First-principles data

BLYP run on Mg7Si4O14(OH)2 in C2 (remark: in the model cell's axes, which needn't be the real crystal's) finished: elastic constant C11 = 223 GPa, elastic constant C12 = 53.3 GPa, elastic constant C13 = 72.0 GPa, elastic constant C33 = 254 GPa, elastic constant C44 = 76.4 GPa, elastic constant C66 = 73.9 GPa
HSE06+D3 run on tetragonal sodium borohydride (NaBH₄) in P4₂/nmc, #137 (remark: in the model cell's axes, which needn't be the real crystal's) finished: elastic constant C11 = 50.5 GPa, elastic constant C12 = 9.4 GPa, elastic constant C13 = 11.8 GPa, elastic constant C33 = 54.6 GPa, elastic constant C44 = 10.2 GPa, elastic constant C66 = 11.6 GPa